Simulation summary

compound, space group, method, calculated direct band gap [eV]
AlGaSe2, "P-6m2, No. 187", DD-RSH-CAM, 2.798